Computed values

formula & symmetry & theory & bulk modulus [GPa] \\
\hline
tetragonal Ba$_2$SrInO & P4/mmm, No. 123 & r2SCAN+rVV10 & 39 \\
orthorhombic Lu$_2$Ni$_3$B$_6$ & Cmmm, No. 65 & r²SCAN & 205 \\
tetragonal ErCo₂Si₂ & I4/mmm, #139 & r²SCAN & 164 \\
tetragonal RbMnTe$_2$ & I$\bar{4}$m2, No. 119 & r2SCAN+rVV10 & 25 \\